Calculated properties

Task: estimate the HSEsol result for half-Heusler NiTiGe (+2.4% uniaxial strain along [111], other dimensions held).
Answer: calculated Eg (direct) 1.710 eV, direction-averaged hole mass mh (harmonic mean) 0.721 m_e, E_strained − E_unstrained 8.068 meV atom⁻¹ and uniaxial normal stress (compression negative) 7.314 GPa

Q: What does HSE06 give for InAl6P6Sb [R3m]?
A: The calculated Eg (direct) is 1.306 eV.

Task: estimate the r²SCAN result for SnBe2SiPAs3 [P1, No. 1].
Answer: calculated Eg (direct) 1.378 eV

Q: What does sX-LDA give for Pb7STe6 [C2/m, No. 12]?
A: The calculated Eg (direct) is 0.824 eV.

Q: What does HISS+SOC give for Mo2WS3Se3 [Cm, No. 8]?
A: The calculated Eg (direct) is 1.833 eV.

Task: estimate the PBEsol result for RbSeO2F [P2_1/m, No. 11] (+1.6% biaxial strain in the (001) plane).
Answer: calculated Eg (direct) 3.364 eV

Task: estimate the DD-r²SCANH result for Mg2Zn2TeS3 [Cm].
Answer: calculated Eg (direct) 3.054 eV

Q: What does AM05 give for CsAlS2 [C2/c]?
A: The calculated Eg (direct) is 3.495 eV.